First-principles data

crystal	space group	theory	remark	result	measured
BaO2	Fm-3m, #225	DFT-PBEsol	doubtful: a missing or small moment may come from starting with too little spin, or none	formation energy per atom -1.15 eV atom⁻¹	BaO2 (tetragonal, I4/mmm): formation enthalpy -630 kJ/mol (298 K)
Zr2Li3NaSe6	C2, #5	DD-r2SCANH	-	computed energy gap 2.14 eV	-